First-principles data

compound & functional & remark & harmonic Gibbs free energy of adsorption at 10 Pa and 200 °C [eV] & harmonic Gibbs free energy of adsorption at 10 Pa and 300 °C [eV] & harmonic Gibbs free energy of adsorption at 10 Pa and 400 °C [eV] \\
\hline
C2H6 adsorbed on Ru(10-15) & rev-vdW-DF2 & this method missed its lab check on binding energies & 0.53 & 0.73 & 0.94 \\
Si-terminated MoSi2(10-11) slab (hexagonal bulk structure) with MoI3 adsorbed & optB88-vdW//rev-vdW-DF2 & the same calculation in rev-vdW-DF2 missed its lab check on binding energies; the surface itself rearranges; some starts fell apart, so it may be short-lived & -2.82 & -2.51 & -2.21 \\
BH2Cl on Mo(111) & optB88-vdW//rev-vdW-DF2 & the same calculation in rev-vdW-DF2 missed its lab check on binding energies; some starts fell apart, so it may be short-lived & -1.27 & -1.01 & -0.76 \\